DFT results

crystal & space group & case & functional & remark & result \\
\hline
NaCl-type yttrium monosulfide & - & - & PBEsol+SOC & - & electronic density of states near the Fermi level (within about 0.2 eV) 0.454 states/eV per atom; avg. Fermi velocity v$_F$ 8.806 10⁵ m/s \\
AlCuTi$_2$ & Pmmm & +4.5% shear strain between [001] and [100] & r²SCAN & - & electronic density of states near the Fermi level (within about 0.2 eV) 0.908 states/eV per atom \\
TaTiSiGe & Pmm2 & +0.8% biaxial strain in the (010) plane & PBEsol & - & electronic density of states near the Fermi level (within about 0.2 eV) 0.500 states/eV per atom; E$_{strain}$ 1.170 meV per atom; half-trace of the in-plane stress tensor (compression negative) 1.456 GPa \\
thallium triiodide & I4/mmm & - & r2SCAN+D4 & doubtful & electronic density of states near the Fermi level (within about 0.2 eV) 0.576 states/eV per atom; avg. Fermi velocity v$_F$ 7.251 10⁵ m/s \\
delta-niobium nitride & - & on the lattice of HfN & PBEsol & - & electronic density of states near the Fermi level (within about 0.2 eV) 0.537 states/eV per atom \\
copper gallium oxide & R3m & at 1.5 GPa & PBE & - & electronic density of states near the Fermi level (within about 0.2 eV) 0.378 states/eV per atom; avg. Fermi velocity v$_F$ 1.721 10⁵ m/s \\
KTiOSe & Pmm2 & - & PBE & - & electronic density of states near the Fermi level (within about 0.2 eV) 0.491 states/eV per atom; avg. Fermi velocity v$_F$ 1.885 10⁵ m/s; DOS spin polarization near E$_F$ 96.54 %; largest atomic spin magnetic moment 0.813 μ_B \\
Nb2CSi & Pmmn & on the lattice of Hf2CSi & PBE & - & electronic density of states near the Fermi level (within about 0.2 eV) 0.563 states/eV per atom \\
α-tantalum hemicarbide & P$\bar{3}$m1 & - & r²SCAN & - & electronic density of states near the Fermi level (within about 0.2 eV) 0.219 states/eV per atom; avg. Fermi velocity v$_F$ 5.032 10⁵ m/s \\
Pt$_5$La & P6/mmm & +0.8% uniaxial strain along [1-100] & r²SCAN & doubtful & electronic density of states near the Fermi level (within about 0.2 eV) 0.696 states/eV per atom \\
Mo$_5$W & P2/m & -0.5% uniaxial strain along [100] & PBE & - & electronic density of states near the Fermi level (within about 0.2 eV) 0.587 states/eV per atom \\
Ni$_2$PdPtSi$_4$ & Pm & +1.5% uniaxial strain along [010] & r²SCAN & - & electronic density of states near the Fermi level (within about 0.2 eV) 0.218 states/eV per atom \\
Ni$_2$CoSi$_6$ & Immm & -0.5% biaxial strain in the (001) plane & PBEsol & - & electronic density of states near the Fermi level (within about 0.2 eV) 0.143 states/eV per atom; E$_{strain}$ 0.697 meV per atom; half-trace of the in-plane stress tensor (compression negative) -1.697 GPa \\
Pt$_3$ZrSi$_2$Ge$_2$ & Pm & - & r²SCAN & - & electronic density of states near the Fermi level (within about 0.2 eV) 0.444 states/eV per atom \\
SnWS$_3$Se & P3m1 & -2% biaxial strain in the (0001) plane & vdW-DF-C09 & - & electronic density of states near the Fermi level (within about 0.2 eV) 0.321 states/eV per atom \\
Ag$_3$Zn & Cmmm & - & r²SCAN & - & electronic density of states near the Fermi level (within about 0.2 eV) 0.216 states/eV per atom; avg. Fermi velocity v$_F$ 12.27 10⁵ m/s \\
Ni$_2$PdFe$_3$ & C2/m & +2% biaxial strain in the (001) plane & LDA & - & electronic density of states near the Fermi level (within about 0.2 eV) 0.937 states/eV per atom; DOS spin polarization near E$_F$ -50.37 %; largest atomic spin magnetic moment 2.686 μ_B \\
4H-Ag & P63/mmc & - & PBE & - & electronic density of states near the Fermi level (within about 0.2 eV) 0.282 states/eV per atom; avg. Fermi velocity v$_F$ 13.54 10⁵ m/s \\
barium iron niobate & P4/mmm & -3% biaxial strain in the (110) plane & r2SCAN+rVV10 & not the ground state & electronic density of states near the Fermi level (within about 0.2 eV) 0.130 states/eV per atom; DOS spin polarization near E$_F$ -37.87 %; largest atomic spin magnetic moment 3.981 μ_B \\
niobium phosphide & Fm$\bar{3}$m & - & PBE & - & electronic density of states near the Fermi level (within about 0.2 eV) 0.744 states/eV per atom; avg. Fermi velocity v$_F$ 6.767 10⁵ m/s; modulus of rigidity (Hill average) 79.16 GPa; polycrystalline Young's modulus (Hill) 205.8 GPa; C11 405.7 GPa; C12 54.28 GPa \\
ordered Zr$_{0.25}$Hf$_{0.75}$Si & Pm & at 2 GPa & WC & - & electronic density of states near the Fermi level (within about 0.2 eV) 0.228 states/eV per atom \\
Al$_3$Ni$_2$Ti & P$\bar{3}$m1 & - & PBEsol & - & electronic density of states near the Fermi level (within about 0.2 eV) 0.829 states/eV per atom \\
AgLiB$_2$C$_2$ & P$\bar{3}$m1 & - & revPBE & - & electronic density of states near the Fermi level (within about 0.2 eV) 0.035 states/eV per atom \\
AuPAsI & Pmm2 & - & r2SCAN+rVV10 & - & electronic density of states near the Fermi level (within about 0.2 eV) 0.424 states/eV per atom; avg. Fermi velocity v$_F$ 7.768 10⁵ m/s \\